Simulation summary

| Crystal | Space group | System | Method | Remark | Result |
|---|---|---|---|---|---|
| WO₂ | C2/c, #15 | - | r²SCAN+U | - | net magnetic moment μ 0.67 μB/atom |
| Be13Si3B6C2 | P1 | - | diffusion Monte Carlo on cohesion (with LDA's fixed nodes) | - | diffusion Monte Carlo cohesive energy 4.53 eV atom⁻¹ |
| LiRh₂Ga | Fm3̄m, #225 | - | PBEsol | - | atomic volume 12.6 Å^3/atom |
| MgZr₈Pb₃C₆ | P6₃/mcm, #193 | - | r2SCAN | - | atomic volume 16.8 Å^3/atom |
| Gd₂SiO₅ | P2₁/c, #14 | - | r2SCAN | the magnetic order is undecided | net magnetic moment μ 0.00 μB/atom |
| Sc₂Te₃(001) slab | Fddd, #70 | - | r2SCAN | - | valence band maximum below the vacuum level 5.21 eV |
| CoPd | Cmcm | (061) surface | r2SCAN | - | work function 4.62 eV |
| AgGaAl₂ | R3̄m, #166 | - | r2SCAN | - | net magnetic moment μ 0.00 μB/atom |
| ZrGe₇ | Cmcm, #63 | - | r2SCAN | - | density 5.93 g/cm³; energy above the lowest-energy combination of other phases 38 meV/atom; atomisation energy per atom 4.30 eV atom⁻¹; density of states at the Fermi level 0.12 per eV per atom |
| BaZrWN₄ | P2₁2₁2₁, #19 | - | r2SCAN | - | enthalpy of formation -1.19 eV atom⁻¹ |
| Bi₂TeO₆(131) slab | Cmce, #64 | - | r2SCAN | - | valence band maximum below the vacuum level 6.82 eV |
| Co₁₀SnB₃ | Fm3̄m, #225 | - | r2SCAN | - | atomic volume 10.2 Å^3/atom |